Simulation summary

r²SCAN gives the Mn-Ti complex formed by replacing two Cu atoms with one Mn and one Ti in cubic Cu (copper) in Fm3̄m (108-site supercell, 3.56 Å apart, on lattice sites 3.57 Å apart, sharing 4 host neighbours) a magnetic moment of Mn of 3.93 μB and a magnetic moment of Ti of 0.06 μB.